Simulation summary

Compound	Space group	Method	Energy of mixing from CuHg2GaSe4 and CuCd2GaSe4 in the I-42m structure [meV/atom]
Cu2CdHg3Ga2Se8	C2	GGA-PBEsol	0.305